Computed values

Y6Ag5Zn in Cmmm | DFT (r2SCAN) | imaginary part of the dielectric constant due to interband transitions at 0.5 eV 64 | imaginary part of the dielectric constant due to interband transitions at 0.75 eV 51 | imaginary part of the dielectric constant due to interband transitions at 1 eV 25 | imaginary part of the dielectric constant due to interband transitions at 1.25 eV 12 | imaginary part of the dielectric constant due to interband transitions at 1.5 eV 8.4 | imaginary part of the dielectric constant due to interband transitions at 2 eV 7.7
Y3Rh8In in R3m | DFT (r2SCAN) | imaginary part of the dielectric constant due to interband transitions at 0.5 eV 93 | imaginary part of the dielectric constant due to interband transitions at 0.75 eV 71 | imaginary part of the dielectric constant due to interband transitions at 1 eV 57 | imaginary part of the dielectric constant due to interband transitions at 1.25 eV 42 | imaginary part of the dielectric constant due to interband transitions at 1.5 eV 42 | imaginary part of the dielectric constant due to interband transitions at 2 eV 29
Sc2Zn2Al in No. 71 | DFT (r2SCAN) | imaginary part of the dielectric constant due to interband transitions at 0.5 eV 64 | imaginary part of the dielectric constant due to interband transitions at 0.75 eV 58 | imaginary part of the dielectric constant due to interband transitions at 1 eV 38 | imaginary part of the dielectric constant due to interband transitions at 1.25 eV 25 | imaginary part of the dielectric constant due to interband transitions at 1.5 eV 19 | imaginary part of the dielectric constant due to interband transitions at 2 eV 12
Na5Sn2 in R-3m | DFT (r2SCAN) | imaginary part of the dielectric constant due to interband transitions at 0.5 eV 10 | imaginary part of the dielectric constant due to interband transitions at 0.75 eV 10 | imaginary part of the dielectric constant due to interband transitions at 1 eV 10 | imaginary part of the dielectric constant due to interband transitions at 1.25 eV 13 | imaginary part of the dielectric constant due to interband transitions at 1.5 eV 9.2 | imaginary part of the dielectric constant due to interband transitions at 2 eV 18
HfZr4C5 in I4/mmm | DFT (r2SCAN) | imaginary part of the dielectric constant due to interband transitions at 3 eV 10 | imaginary part of the dielectric constant due to interband transitions at 5 eV 9.4
Mn3Ru4Al in No. 47 | DFT (r2SCAN) | imaginary part of the dielectric constant due to interband transitions at 0.5 eV 66 | imaginary part of the dielectric constant due to interband transitions at 0.75 eV 74 | imaginary part of the dielectric constant due to interband transitions at 1 eV 54 | imaginary part of the dielectric constant due to interband transitions at 1.25 eV 40 | imaginary part of the dielectric constant due to interband transitions at 1.5 eV 32 | imaginary part of the dielectric constant due to interband transitions at 2 eV 25
Pd8Pt2Te in No. 12 | DFT (r2SCAN) | imaginary part of the dielectric constant due to interband transitions at 0.5 eV 159 | imaginary part of the dielectric constant due to interband transitions at 0.75 eV 88 | imaginary part of the dielectric constant due to interband transitions at 1 eV 57 | imaginary part of the dielectric constant due to interband transitions at 1.25 eV 42 | imaginary part of the dielectric constant due to interband transitions at 1.5 eV 31 | imaginary part of the dielectric constant due to interband transitions at 2 eV 22
SrBi2 in No. 11 | r2SCAN+rVV10 | imaginary part of the dielectric constant due to interband transitions at 0.5 eV 35 | imaginary part of the dielectric constant due to interband transitions at 0.75 eV 30 | imaginary part of the dielectric constant due to interband transitions at 1 eV 27 | imaginary part of the dielectric constant due to interband transitions at 1.25 eV 30 | imaginary part of the dielectric constant due to interband transitions at 1.5 eV 29 | imaginary part of the dielectric constant due to interband transitions at 2 eV 21
LiTbCu2P2 in No. 164 | DFT (r2SCAN) | imaginary part of the dielectric constant due to interband transitions at 0.5 eV 2.2 | imaginary part of the dielectric constant due to interband transitions at 0.75 eV 8.4 | imaginary part of the dielectric constant due to interband transitions at 1 eV 11 | imaginary part of the dielectric constant due to interband transitions at 1.25 eV 16 | imaginary part of the dielectric constant due to interband transitions at 1.5 eV 16 | imaginary part of the dielectric constant due to interband transitions at 2 eV 15
TiCu7Al5 in No. 44 | DFT (r2SCAN) | imaginary part of the dielectric constant due to interband transitions at 0.5 eV 99 | imaginary part of the dielectric constant due to interband transitions at 0.75 eV 56 | imaginary part of the dielectric constant due to interband transitions at 1 eV 36 | imaginary part of the dielectric constant due to interband transitions at 1.25 eV 30 | imaginary part of the dielectric constant due to interband transitions at 1.5 eV 28 | imaginary part of the dielectric constant due to interband transitions at 2 eV 22
Ti3MoZn2 in No. 65 | DFT (r2SCAN) | imaginary part of the dielectric constant due to interband transitions at 0.5 eV 61 | imaginary part of the dielectric constant due to interband transitions at 0.75 eV 42 | imaginary part of the dielectric constant due to interband transitions at 1 eV 33 | imaginary part of the dielectric constant due to interband transitions at 1.25 eV 27 | imaginary part of the dielectric constant due to interband transitions at 1.5 eV 28 | imaginary part of the dielectric constant due to interband transitions at 2 eV 25
BaPd3Rh4O12 in No. 204 | DFT (r2SCAN) | imaginary part of the dielectric constant due to interband transitions at 3 eV 9.2 | imaginary part of the dielectric constant due to interband transitions at 5 eV 6.8
LaYPtAg in No. 216 | DFT (r2SCAN) | imaginary part of the dielectric constant due to interband transitions at 3 eV 6.3 | imaginary part of the dielectric constant due to interband transitions at 5 eV 9.8
MgGa2Al in No. 62 | DFT (r2SCAN) | imaginary part of the dielectric constant due to interband transitions at 3 eV 14 | imaginary part of the dielectric constant due to interband transitions at 5 eV 2.6
HgCd2 in I4/mmm | DFT (r2SCAN) | imaginary part of the dielectric constant due to interband transitions at 0.5 eV 39 | imaginary part of the dielectric constant due to interband transitions at 0.75 eV 37 | imaginary part of the dielectric constant due to interband transitions at 1 eV 24 | imaginary part of the dielectric constant due to interband transitions at 1.25 eV 40 | imaginary part of the dielectric constant due to interband transitions at 1.5 eV 38 | imaginary part of the dielectric constant due to interband transitions at 2 eV 21
Mg2NiGe2 in No. 12 | DFT (r2SCAN) | imaginary part of the dielectric constant due to interband transitions at 0.5 eV 43 | imaginary part of the dielectric constant due to interband transitions at 0.75 eV 26 | imaginary part of the dielectric constant due to interband transitions at 1 eV 17 | imaginary part of the dielectric constant due to interband transitions at 1.25 eV 16 | imaginary part of the dielectric constant due to interband transitions at 1.5 eV 13 | imaginary part of the dielectric constant due to interband transitions at 2 eV 19
Co2TiSn in No. 194 | DFT (r2SCAN) | imaginary part of the dielectric constant due to interband transitions at 3 eV 22 | imaginary part of the dielectric constant due to interband transitions at 5 eV 8.9
Ba2RhIrZn6 in No. 166 | DFT (r2SCAN) | imaginary part of the dielectric constant due to interband transitions at 0.5 eV 43 | imaginary part of the dielectric constant due to interband transitions at 0.75 eV 27 | imaginary part of the dielectric constant due to interband transitions at 1 eV 20 | imaginary part of the dielectric constant due to interband transitions at 1.25 eV 12 | imaginary part of the dielectric constant due to interband transitions at 1.5 eV 10 | imaginary part of the dielectric constant due to interband transitions at 2 eV 9.3
Hf4GaN2 in Cmcm | DFT (r2SCAN) | imaginary part of the dielectric constant due to interband transitions at 3 eV 13 | imaginary part of the dielectric constant due to interband transitions at 5 eV 7.5
Ba2Pd6AuBi in R-3 | DFT (r2SCAN) | imaginary part of the dielectric constant due to interband transitions at 0.5 eV 67 | imaginary part of the dielectric constant due to interband transitions at 0.75 eV 46 | imaginary part of the dielectric constant due to interband transitions at 1 eV 31 | imaginary part of the dielectric constant due to interband transitions at 1.25 eV 23 | imaginary part of the dielectric constant due to interband transitions at 1.5 eV 20 | imaginary part of the dielectric constant due to interband transitions at 2 eV 15
PtAu2Ga2Sn2 in No. 12 | DFT (r2SCAN) | imaginary part of the dielectric constant due to interband transitions at 3 eV 13 | imaginary part of the dielectric constant due to interband transitions at 5 eV 5.0
TaW6Mo in No. 123 | DFT (r2SCAN) | imaginary part of the dielectric constant due to interband transitions at 3 eV 21 | imaginary part of the dielectric constant due to interband transitions at 5 eV 22
CaMg2Au6 in No. 71 | DFT (r2SCAN) | imaginary part of the dielectric constant due to interband transitions at 3 eV 5.5 | imaginary part of the dielectric constant due to interband transitions at 5 eV 4.3
Zr6In2ON in I4/mmm | DFT (r2SCAN) | imaginary part of the dielectric constant due to interband transitions at 3 eV 15 | imaginary part of the dielectric constant due to interband transitions at 5 eV 6.9